Calculated properties

Crystal  System  Method  IAO partial charge of Au [e]  Intrinsic atomic orbital charge on the ethanolamine ligand [e]  Intrinsic atomic orbital (IAO) charge of the hydroxo ligand [e]  IAO partial charge of the most positively charged hydrogen atom [e]
neutral complex [Au(C$_{2}$H$_{7}$NO)(OH)] in water  linear, singlet, ligand bound by 1 amine N, protonated at alcohol O; ligand, in any protonation state: ethanolamine  ωB97M-V/SMD//B3LYP-D4 with no outer waters  0.44  0.26  -0.70  0.411